Computed values

When MnPt3 in P4/mmm ((001) biaxial strain, ε = +2.4%) is calculated with GGA-PBEsol, the a is 2.805 Å, the c is 7.445 Å, the theoretical density is 18.14 g/cm^3, the average nearest-neighbor distance ⟨dNN⟩ is 2.679 Å, the shortest center-to-vertex distance in the Pt coordination polyhedron is 2.637 Å and the distance from Pt to its farthest first-shell neighbor is 2.807 Å. We ran PBEsol+D3(BJ) on InGeS3 in C2/m and found that its electron effective mass is 0.29 m0.